Calculated properties

When the orthorhombic AuGaSe2(010) surface (space group Pna21, No. 33) (thickness t = 8.5 Å) is calculated with DFT-PBEsol, the electron affinity is 3.89 eV.
We ran rVV10 on an atomically thin sheet of monoclinic W2S3Se (space group Pc, No. 7) (number of layers: 2) (remark: doubtful) and found that its electron affinity is 3.76 eV.
When an atomically thin sheet of rhombohedral Cu2SnCl6 (space group R3, No. 146) (thickness 1 layer) is calculated with TASK, the electron affinity is 4.30 eV.
When the rhombohedral Cs2K2HgSb2(11-20) surface (space group R-3m, No. 166) (thickness t = 6.1 Å) is calculated with DFT-PBEsol, the electron affinity is 1.63 eV.
We ran sX-LDA on the orthorhombic Al3As2Sb(010) surface (space group Pmn21, No. 31) (thickness t = 12.4 Å) and found that its electron affinity is 4.42 eV.
We ran DFT (r2SCAN) on the trigonal LaHfSbO6(11-20) surface (space group P312, No. 149) (thickness t = 8.1 Å) and found that its electron affinity is 3.90 eV.
We ran WC on a (001) slab of Sr2SbBr (thickness ≈ 10 Å, indexed as {100} in the underlying cubic cell, Bi substituted for the outermost Sb) and found that its electron affinity is 2.91 eV.
When the hexagonal VGaO3(10-10) surface (space group P63/mmc, No. 194) (thickness t = 10.9 Å) is calculated with hybrid DFT (HSE06), the electron affinity is 3.36 eV.
We ran DFT (LDA) on an atomically thin sheet of monoclinic GeSSe (space group P21/c, No. 14) (number of layers: 2) and found that its electron affinity is 4.22 eV.
We ran DFT-PBEsol on the (010) surface of Al2O3 (space group P21/c) (12.0 Å film) and found that its electron affinity is 4.10 eV. Experimentally, Al2O3 (phase not stated) has an electron affinity of 1.35 eV.
We ran DFT-PBEsol on the cubic KTlCl2(110) surface (space group Fm-3m, No. 225) (thickness t = 8.0 Å) and found that its electron affinity is 2.40 eV.
We ran DFT (r2SCAN) on the (010) surface plane of brookite (titanium dioxide) (thickness t = 9.2 Å) and found that its electron affinity is 5.26 eV. As measured, TiO2 (phase not stated) has an electron affinity of 4 eV.
When the trigonal TlCdSbCl6(11-20) surface (space group P312, No. 149) (thickness t = 10.2 Å) is calculated with TASK, the electron affinity is 3.07 eV.
When the orthorhombic Cd2HgSeTe2(010) surface (space group Cmc21, No. 36) (thickness t = 3.9 Å) is calculated with hybrid DFT (HSE06), the electron affinity is 3.60 eV.
When the (101) surface of Cd2GeSe4 (space group I-42m) (15.7 Å film) is calculated with HISS, the electron affinity is 4.02 eV.
When an atomically thin sheet of monoclinic YGaI4 (space group C2/m, No. 12) (number of layers: 2) is calculated with r²SCAN+rVV10, the electron affinity is 3.91 eV.